DFT results

Cd2BeSe3 (P3m1, No. 156) / M06-SX / theoretical min. direct gap 1.999 eV